| compound | symmetry | system | functional | remark | result |
|---|---|---|---|---|---|
| Mg<sub>2</sub>ZnSi | Amm2 | (010) face, slab thickness = 9.7 Å | r²SCAN | doubtful | density of states within about 0.2 eV of the Fermi energy 0.315 states/eV per atom |
| SnGe<sub>2</sub>Si<sub>2</sub> | C2/m | (100) face, d<sub>slab</sub> = 10.1 Å, hydrogen termination | HSE | - | E<sub>vac</sub> − E<sub>VBM</sub> 4.9 eV |
| LiScIrSb | F-43m | (110) face, slab thickness = 6.8 Å | HISS | doubtful | work function φ 2.4 eV |
| Zr<sub>2</sub>Ta<sub>3</sub>Ge<sub>4</sub> | P2<sub>1</sub>/c | - | SOGGA | - | density of states within about 0.4 eV of the Fermi energy 0.376 states/eV per atom |
| Hf2Zr2S5Te3 | - | P substituting for S (site 3 of 5) in a sheet, 1 in 15 | GGA-PBEsol | doubtful | substitution energy E<sub>sub</sub> 2.1 eV |
| Zr<sub>2</sub>WMo<sub>3</sub> | R-3m | substitutional Nb on the W site, substitution level 1/4 | GGA-PBEsol | - | substitution energy E<sub>sub</sub> 0.1 eV |
| Sr<sub>4</sub>SbTe<sub>2</sub>Cl | I4/mmm | - | GGA-PBEsol | - | second-order elastic constant C<sub>13</sub> 10.74 GPa; second-order elastic constant C<sub>33</sub> 61.66 GPa; second-order elastic constant C<sub>44</sub> 13.64 GPa; Poisson's ratio (Hill) 0.245; speed of sound (longitudinal, polycrystalline) 3.602 km/s; isotropic aggregate V<sub>S</sub> 2.093 km/s |
| TiSn<sub>3</sub>S<sub>3</sub>Se<sub>5</sub> | Pm | atomically thin sheet, 2-layer-thick film | HSE06+D3 | doubtful | E<sub>vac</sub> − E<sub>VBM</sub> 6.7 eV |
| Rb<sub>2</sub>MgZn<sub>2</sub>Se<sub>4</sub> | C2/m | (010) face, slab thickness = 6.0 Å | GGA-PBEsol | - | E<sub>vac</sub> − E<sub>VBM</sub> 3.6 eV |
| AlNbCN | P3m1 | - | HSE | - | density of states within about 0.2 eV of the Fermi energy 0.496 states/eV per atom; average band velocity magnitude at E<sub>F</sub> 2.541 10⁵ m/s |
| Mg<sub>3</sub>Hf<sub>2</sub> | R-3m | (11-20) face, slab thickness = 9.5 Å | HSE | - | calculated band gap 0.0 eV |
| Sc<sub>2</sub>BiSe | R3m | (11-20) face, slab thickness = 3.9 Å | GGA-PBEsol | - | calculated band gap 0.0 eV |